Computed values

## the aqueous equilibrium [In(OH)(H2O)5]²⁺ ⇌ [In(OH)2(H2O)4]⁺ + H⁺
PBE0-D3(BJ)/SMD//B3LYP-D4 with no outer waters and a literature proton hydration energy results
remark: the same calculation in ωB97M-V/SMD missed its lab check; the method's mean absolute error on like measurements is 4.1 log units
acid dissociation constant (pKa) at 25 °C: 3.1

## gaseous c-C5H10, name: cyclopentane
ωB97M-V//ωB97X-D3(BJ) results
IE_v: 11.11 eV
adiabatic ionization energy (AIE): 10.10 eV